## Ti9Al4Ga2 in Cm
GGA-PBEsol results
mean distance from Al to its 14 nearest neighbours: 2.932 Å
mean distance from Ga to its 14 nearest neighbours: 2.930 Å